{"formula": "Al2 N1 P1", "sg": "R3m", "case": "(0001) in-plane biaxial strain of -3.6%, no out-of-plane cell relaxation", "xc": "rev-vdW-DF2", "energy relative to the unstrained cell [meV/atom]": 31.76, "mean in-plane stress, positive in tension [GPa]": -9.809}
{"formula": "In2 Mg1 S2 Se2", "sg": "P1", "xc": "r²SCAN50", "remark": "doubtful: it includes the strain energy of another functional's geometry", "energy of mixing from MgIn2Se4 and MgIn2S4 in the I-4 structure [meV/atom]": 2.638}
{"formula": "Cu1 Hf1 Rh1 Sn1", "sg": "F-43m", "xc": "GGA-PBEsol", "theoretical band gap [eV]": 0.0}
{"formula": "Fe1 Pd1 Zr2", "sg": "P4/mmm", "xc": "r²SCAN", "magnetic moment [μB per atom]": 0.2}
{"formula": "Ca2Pt3Cu", "sg": "R-3m", "xc": "mBEEF", "formation energy [eV per atom]": -0.9}
{"formula": "ordered In0.25Al0.75S", "sg": "P63mc", "xc": "PET-MAD-S 1.6+D3(BJ) (machine-learned potential)", "bulk modulus [GPa]": 37}
{"formula": "Kr", "sg": "Pm-3n", "xc": "optPBE-vdW", "volume [Å³ per atom]": 49}
{"formula": "As1 Co1 S1", "sg": "P213", "xc": "DD-r²SCANH", "theoretical smallest direct gap [eV]": 1.845}
{"formula": "Se1 Te2", "sg": "P1", "case": "-1% (001) biaxial strain", "xc": "SCAN", "theoretical smallest direct gap [eV]": 0.689}
{"formula": "Fe7 N2 Zn1", "sg": "I4/mmm", "xc": "GGA-PBEsol", "bulk modulus [GPa]": 190}
{"formula": "Ca3S2Te", "sg": "P-3m1", "xc": "TASK", "hole mass (harmonic mean over directions) [m_e]": 0.533}
{"formula": "Br1 Cl1 Fr1", "sg": "C2/m", "case": "3 GPa", "xc": "HSE", "theoretical band gap [eV]": 3.2}